Computed values

According to RPBE on rescaled r2SCAN geometries, a freestanding NW (wire axis ∥ [100], D = 0.78 nm) of zirconium nitride (space group Fm-3m) (18 atoms per unit cell, composition Zr9N9) (remark: this method missed its lab check on elements' work functions) has a work function of 2.10 eV.

According to rev-vdW-DF2, an adlayer of atomic C on Ni(111) (0.85 nm² cell) (remark: the surface itself rearranges; may be far too high, as forms that rebuild the surface were set aside; the thin slab's top layer has slid) has a work function (13.0 per nm²) of 5.56 eV and a mean Bader charge per adsorbate (13.0 per nm²) of -0.71 e.

According to r2SCAN+rVV10, single Co atom on freestanding graphene containing a C monovacancy at 4% biaxial tension (adsorption site, 71-atom periodic sheet) has a work function (on the atom's side) of 4.43 eV.

At the rev-vdW-DF2//r2SCAN+rVV10 level, initially bare Al(100), after adsorbing 6.3 H per nm² (1.27 nm² cell) (remark: r2SCAN+rVV10 missed its lab check on level shifts) shows a work function of 4.37 eV and a change in work function from the unmodified surface of -0.07 eV.

At the PBEsol on rescaled r2SCAN geometries level, a freestanding NW (wire axis ∥ [100], D = 0.57 nm) of silver (space group Fm-3m) (6 atoms per unit cell) (remark: this method missed its lab check on elements' work functions; may not be converged in k-points) shows a work function of 4.14 eV.

At the r2SCAN+rVV10 level, pseudomorphic Zn on Pd(110) (2 monolayers) (remark: the slab's magnetism may be an artefact) shows a work function of 4.55 eV, a shortest distance from the first layer to substrate Pd of 2.60 Å, a Bader charge per atom of the first layer of 0.31 e and a magnitude of the top layer's Hirshfeld spin moment per atom of 0.00 μB.

At the r2SCAN+rVV10 level, pseudomorphic Ru on Au(100) (2 monolayers) shows a work function of 4.65 eV, a shortest distance from the first layer to substrate Au of 2.89 Å, a Bader charge per atom of the first layer of 0.18 e, a magnitude of the top layer's Hirshfeld spin moment per atom of 0.87 μB and a top layer's d-band centre relative to the Fermi level of -1.44 eV.

According to rev-vdW-DF2, layer of Cl adatoms on the (100) surface of TiN with mixed N-Ti termination (surface cell area 1.07 nm²) (remark: at best metastable in rev-vdW-DF2; a forced packing, past saturation) has a work function (12.1 per nm²) of 5.89 eV and a mean Bader charge per adsorbate (12.1 per nm²) of -0.44 e.

At the RPBE//r2SCAN+rVV10 level, initially bare Mo(100), after adsorbing 1.3 S per nm² (0.79 nm² cell) (remark: a rebuilt layer, which a real surface needn't reach; r2SCAN+rVV10 missed its lab check on level shifts; r2SCAN+rVV10's magnetism here may be an artefact) shows a work function of 3.83 eV and a change in work function from the unmodified surface of -0.08 eV.

According to rev-vdW-DF2//r2SCAN+rVV10, initially bare RuAl(110), after adsorbing 16.0 N per nm² (1.00 nm² cell) (remark: a rebuilt layer, which a real surface needn't reach; r2SCAN+rVV10 missed its lab check on level shifts; r2SCAN+rVV10's magnetism here may be an artefact) has a work function of 3.81 eV and a change in work function from the unmodified surface of -1.12 eV.

According to r2SCAN, a free-standing (10-10) slab, 0.76 nm thick, of tungsten carbide (space group P-6m2) (C-terminated upper face, dissimilar lower face, 6 atomic layers) (remark: this method missed its lab check on elements' work functions; magnetic here, unlike the bulk, perhaps spuriously) has a work function (mean of the top and bottom faces) of 5.39 eV.

According to RPBE on rescaled r2SCAN geometries, a free-standing (110) slab, 0.61 nm thick, of nickel monoaluminide (space group Pm-3m) (3-atomic-layer slab, ordered H adsorption on the top side at a coverage of 8.6 × 10¹⁴ atoms/cm²) (remark: this method missed its lab check on elements' work functions) has a work function (mean of the top and bottom faces) of 4.46 eV.

At the r2SCAN+rVV10 level, the (0001) surface of ruthenium with one adatom (1.57 nm² surface cell) shows a work function of 4.77 eV.

According to rev-vdW-DF2, a C5H4Me adsorbate layer on the (111) facet of Ir (surface cell area 1.03 nm²) has a work function (1.0 per nm²) of 4.63 eV, a mean Bader charge per adsorbate (1.0 per nm²) of -0.08 e, a work function (1.9 per nm²) of 4.00 eV, a mean Bader charge per adsorbate (1.9 per nm²) of -0.19 e, a work function (2.9 per nm²) of 3.64 eV and a mean Bader charge per adsorbate (2.9 per nm²) of -0.28 e.

At the RPBE on rescaled PBEsol geometries level, a free-standing 1.8 nm thick (111) film of Co (space group Fm-3m) (9 atomic layers) (remark: this method missed its lab check on elements' work functions) shows a work function of 4.81 eV.

According to RPBE on rescaled r2SCAN geometries, a free-standing 1.9 nm thick (10-10) film of Os (space group P63/mmc) (16 atomic layers, both faces Os-terminated and cut 0.79 Å above the next layer) (remark: this method missed its lab check on elements' work functions) has a work function of 4.94 eV.